Simulation summary

Re3Ba on amorphous HfO2 was studied in r²SCAN (remark: a learned potential made the glass; this method failed a lab check: effective work function on HfO₂), where its effective work function equals 3.34 eV.
Within r²SCAN, PtRe on amorphous HfO2 (remark: a learned potential made the glass; this method failed a lab check: effective work function on HfO₂) is found to have an effective work function of 4.49 eV.
Ta3Os on amorphous Al2O3 was studied in r²SCAN (remark: a learned potential made the glass; this method failed a lab check: effective work function on HfO₂), where its effective work function equals 3.93 eV.
HfZr on amorphous ZrO2 was studied in r²SCAN (remark: a learned potential made the glass; this method failed a lab check: effective work function on HfO₂), where its effective work function equals 3.72 eV.
Within r²SCAN, a-Al2O3 with a Pb3Ca metal gate (remark: a learned potential made the glass; this method failed a lab check: effective work function on HfO₂) is found to have an effective work function of 3.54 eV.
Within r²SCAN, MoNb on amorphous Al2O3 (remark: a learned potential made the glass; this method failed a lab check: effective work function on HfO₂) is found to have an effective work function of 3.97 eV.
HfRu on amorphous Al2O3 was studied in r²SCAN (remark: a learned potential made the glass; this method failed a lab check: effective work function on HfO₂), where its effective work function equals 3.64 eV.
Cr on amorphous SiO2 was studied in r²SCAN (remark: a learned potential made the glass), where its effective work function equals 4.05 eV, its work function of the parted electrode equals 4.01 eV and its unrelaxed work of separation equals 2.01 J/m².
Within r²SCAN, a-HfO2 with an Ir3Au metal gate (remark: a learned potential made the glass; this method failed a lab check: effective work function on HfO₂) is found to have an effective work function of 4.69 eV.
Within r²SCAN, a-ZrO2 with a Ni3La metal gate (remark: a learned potential made the glass; this method failed a lab check: effective work function on HfO₂) is found to have an effective work function of 3.59 eV.
a-SiO2 with a Pt3Ca metal gate was studied in r²SCAN (remark: a learned potential made the glass), where its effective work function equals 3.47 eV, its work function of the parted electrode equals 2.74 eV and its unrelaxed work of separation equals 1.23 J/m².
a-SiO2 with an AlPt metal gate was studied in r²SCAN (remark: a learned potential made the glass), where its effective work function equals 3.94 eV, its work function of the parted electrode equals 4.43 eV and its unrelaxed work of separation equals 0.635 J/m².